DFT results

H2O2/NH3(aq) oxidation of GeH3-H (Ge-H bond), 3 additional explicit water molecules, 1 M preassociated etchant, single-step oxidation by ωB97M-V/SMD//B3LYP-D4 (remark: this method missed its lab check; B3LYP-D4 and ωB97M-V disagree, so the saddle may be misplaced; probably too high, as this functional overestimates saddles with a long O-O bond; ωB97M-V's barriers for Ge and SiGe are far above those from measured etch rates) => gas-phase electronic contribution to the activation free energy at 25 °C 165.4 kJ/mol, solvation part of ΔG_act (continuum model, T = 25 °C) -42.8 kJ/mol, ΔZPE‡ at 25 °C -1.5 kJ/mol, ΔH‡_thermal (25 °C, excl. ZPE) -0.2 kJ/mol, −TΔS‡ at 25 °C 43.1 kJ/mol
Pd in place of one Al atom 5.4 Å below the Al-terminated Al3Ti(110) surface by r2SCAN+rVV10 on rescaled rev-vdW-DF2 geometries (remark: the same calculation in rev-vdW-DF2 missed its lab check on pure metals) => substitution energy of Pd for Al relative to bulk Pd and bulk Al -0.10 eV
the aqueous cleavage of the Ge-Ge bond of Ge(GeH3)(OH)F-GeH3 (a cluster model of germanium) by OH⁻, 3 further explicit waters, etchant at 1 mol/L, associative path by r2SCAN-D4/SMD//B3LYP-D4 (remark: this method missed its lab check; ωB97M-V's barriers for Ge and SiGe are far above those from measured etch rates) => free energy of activation ΔG_act (25 °C, max. rise from reactants or any prior minimum) 62.9 kJ/mol, common logarithm of the transition-state theory (TST) rate per bond per second in 1 molar etchant at 25 °C 1.8
hydroxylated α-quartz SiO2(10-10) with 7.6 vicinal Si–OH per nm², band of the rock of CH3 bonded to Si (mixed with the antisymmetric Si-C stretch of CH3 bonded to Si; motion of the slab's own bonds; the 3rd highest in wavenumber of 3 such; 2 modes per cell) at the reacting site after the step O-H* + SiMe3(NMe2) → O-SiMe3* + HNMe2, A_cell = 1.3 nm² by HSE06-D3(BJ) (remark: not checked against measurements; the product may have lower forms; less sure, as it couples to atoms that were held) => IR intensity per cell with the field normal to the surface 0.9 km/mol
TaN (tantalum nitride) (#187), Pt_i diffusion by DFT-r2SCAN => platinum Bader net charge in the minimum-energy state -1.01 e, magnetic moment of the platinum atom in the minimum-energy configuration 0 μ_B, relaxation volume in the lowest-energy state 27.6 Å³, d_min(Pt-N) in the lowest-energy configuration 2.04 Å, d_min(Pt-Ta) in the lowest-energy configuration 2.41 Å
HfSiO4 (I41/amd), Ba on Si's site by DFT-r2SCAN (remark: the spin is unsure) => no. of unpaired electrons for defect charge +3 1, no. of unpaired electrons for defect charge +2 2, no. of unpaired electrons for defect charge +1 1, no. of unpaired electrons for defect charge 0 0.0, no. of unpaired electrons for defect charge -1 1, no. of unpaired electrons for defect charge -2 0.0
amorphous In-Ga-Zn oxide (In:Ga:Zn = 1:1:2), Zn atom (bonded to 4 O; 3.73 Å from the defect) at interstitial H (charge -1; as a hydroxyl; nearest metals Ga at 2.3 Å, Ga at 2.4 Å, In at 2.8 Å, In at 2.8 Å and Zn at 2.9 Å) by LAK on r2SCAN geometries (remark: such values missed their lab check; a learned potential made the glass; it may ionize in a larger cell; metals trap two of the electrons, and in HSE06 such forms are almost never as stable as charge +1; includes a lasting rearrangement of the glass) => electric quadrupole interaction constant C_Q(⁶⁷Zn) -21.8 MHz
HfZrO4 (Pc), Al on Hf's site next to Ta on Hf's site, polar orthorhombic phase, Hf and Zr in alternate (001) planes, charge -1, spin 1/2, about C1 symmetry, nucleus: Zr with 7 O at 2.08 to 2.29 Å, 3.39 Å from the atom with the most spin by DFT-HSE06 (remark: not checked against measurements) => ⁹¹Zr nuclear quadrupole coupling constant (NQCC) 31.9 MHz, EFG asymmetry parameter η 0.48
wurtzite InN (P63mc), Pt on In's site by DFT-HSE06 (remark: a charge may not be stable; a lower state may be missing; a further charge may be stable; this method missed its lab check) => upper limit of the stable charge-state range 3 e
gas-phase dissociative electron attachment e⁻ + Y(OH)(OiPr)2 → Y(OH)(OiPr) + OiPr⁻ by B2GP-PLYP-D3(BJ)//ωB97X-D3(BJ) (remark: not checked against measurements) => thermochemical threshold at 0 K 3.07 eV
aqueous cleavage of the Si-O bond of Si-OH at a corner of the cage Si4O6, whose other corners bear H (a cluster model of SiO2) by water, microsolvated by 3 additional waters, in pure water, associative channel by ωB97M-V/C-PCM//B3LYP-D4 (remark: this method missed its lab check; the change with temperature is unreliable) => log10 of the reaction rate per bond in 1/s from the Eyring equation for pure water at 80 °C 2.9, log10 of the reaction rate per bond in 1/s from the Eyring equation for pure water at 160 °C 3.1
uncovered (111) face of copper, C atom (bonded to 3 H and C; one of 6 alike) of intact adsorbed SiH2(NHtBu)2, coverage 0.67 × 10¹⁴ cm⁻² by RPBE ΔSCF on r2SCAN+rVV10 geometries (remark: its lab check passed, but had no case like this; the hole is probably overscreened in this small cell; a charge-transfer final state, so the main line may lie higher) => BE(C 1s) relative to the Fermi edge with single-line experimental calibration 285.48 eV